First-principles data

the (0001) Ge1 I1 Na1 O6 surface (space group P312) was studied in r²SCAN, where its surface energy equals 0.41 J/m2.
The (10-11) surface of Sr14Sn3As12 (space group R3) was studied in r²SCAN+rVV10 (remark: may be polar), where its surface energy equals 0.80 J/m2.
Within r²SCAN+rVV10, the (210) ordered Mg0.25Cd0.75S surface (space group Pmn2_1) is found to have a surface energy of 0.58 J/m2.
the (001) arsenopyrite-type rhodium diphosphide surface was studied in r²SCAN, where its surface energy equals 1.30 J/m2.
the (21-30) K6 Pb1 Se4 surface (space group P6_3mc) was studied in r²SCAN, where its surface energy equals 0.25 J/m2.
Within r²SCAN, the (203) Mo3 Nb4 Ti1 surface (space group P4/mmm) is found to have a surface energy of 2.69 J/m2.
the (100) Ba11 Bi14 Cd8 surface (space group C2/m) was studied in PBEsol (remark: perhaps lowered by a distortion), where its surface energy equals 0.42 J/m2.
Within r²SCAN, the (0001) Ge1 Na1 Ni2 surface (space group P6_3/mmc) (without spin polarization) is found to have a surface energy of 0.58 J/m2.
Within r²SCAN+rVV10, the (012) Ga1 In1 P2 S8 surface (space group P222) (remark: perhaps lowered by a distortion) is found to have a surface energy of 0.25 J/m2.
the (011) Ir1 O6 Y2 surface (space group P2_1/c) was studied in r²SCAN, where its surface energy equals 0.82 J/m2.
Within r²SCAN, the (10-11) surface of U2Co3Si (space group P63/mmc) is found to have a surface energy of 2.25 J/m2.
Within r²SCAN+rVV10, the (001) As3 In4 S1 surface (space group I-42m) is found to have a surface energy of 0.55 J/m2.
the (102) Au2 Cd3 In1 surface (space group Pmc2_1) was studied in r²SCAN, where its surface energy equals 0.57 J/m2.
Within r²SCAN, the (111) Li1 Pt7 surface (space group Fm-3m) is found to have a surface energy of 1.68 J/m2.
the (0001) Ni1 O6 Te1 Ti1 surface (space group P312) was studied in r²SCAN+U (remark: may be polar), where its surface energy equals 1.73 J/m2.
Within r²SCAN, the (10-11) surface of C3A (Ca3Al2O6) (space group R3) (remark: may be polar) is found to have a surface energy of 1.49 J/m2.
Within r²SCAN, the (100) Ba3 La1 O4 surface (space group C2/m) is found to have a surface energy of 0.38 J/m2.
Within r²SCAN, the (01-12) Ge1 N3 Sr3 surface (space group R-3) is found to have a surface energy of 0.75 J/m2.
Within r²SCAN, the (101) surface of magnesium disulfate (MgS2O7) (space group P-1) is found to have a surface energy of 0.34 J/m2.
the (201) Rb2 Te3 surface (space group Pnma) was studied in r²SCAN+rVV10, where its surface energy equals 0.24 J/m2.
The (113) surface of Ta2Ni9Cu (space group P4/mmm) was studied in r²SCAN, where its surface energy equals 2.35 J/m2.
Within r²SCAN, the (001) Ba2 Bi2 Cs1 O7 surface (space group I4mm) is found to have a surface energy of 0.29 J/m2.
The (11-20) surface of YAs3S6 (space group R-3) was studied in r²SCAN+rVV10, where its surface energy equals 0.15 J/m2.
The (221) surface of Ru3Si (space group Fm-3m) was studied in r²SCAN (remark: perhaps lowered by a distortion), where its surface energy equals 1.92 J/m2.
Within r²SCAN, the (001) Ca1 Lu2 O4 surface (space group Pnma) is found to have a surface energy of 1.09 J/m2.
Within r²SCAN, the (10-13) B1 C1 Sc1 surface (space group P6_3/mmc) is found to have a surface energy of 2.16 J/m2.
the (0001) Cu1 Hf5 Sb3 surface (space group P6_3/mcm) was studied in r²SCAN, where its surface energy equals 1.52 J/m2.
The (151) surface of HfGaGe (space group Cmcm) was studied in r²SCAN, where its surface energy equals 1.31 J/m2.
the (41-50) Rh3 Ti4 surface (space group R-3) was studied in r²SCAN, where its surface energy equals 2.05 J/m2.
the (20-21) Cr1 Nb1 Si1 surface (space group P-62m) was studied in r²SCAN, where its surface energy equals 2.29 J/m2.
Within r²SCAN+rVV10, the (10-12) Al3 Cl12 Y1 surface (space group P3_112) (remark: perhaps lowered by a distortion) is found to have a surface energy of 0.17 J/m2.
the (010) Cu1 Mn2 Pd5 surface (space group Cmmm) was studied in r²SCAN, where its surface energy equals 1.74 J/m2.